Crystal & Symmetry & Case & Functional & Remark & Result \\
\hline
trirutile MgTa$_{2}$O$_{6}$ & - & (100) face & PET-MAD, on structures that it relaxed and DFT didn't & on (100), O next to Ta, H to O and Ta & barrier to splitting adsorbed H2O by a learned potential, which relaxed the structures 0.23 eV; transition-state energy for splitting H2O by a learned potential, which relaxed the structures -1.20 eV \\
Co$_{2}$SiP & P2$_{1}$/c, No. 14 & (210) face & PET-MAD, on structures that it relaxed and DFT didn't & on (210), O next to Si, H to P & barrier to splitting adsorbed H2O by a learned potential, which relaxed the structures 0.30 eV; transition-state energy for splitting H2O by a learned potential, which relaxed the structures -0.57 eV; energy of H2O's fragments side by side by a learned potential, which relaxed the structures -2.02 eV \\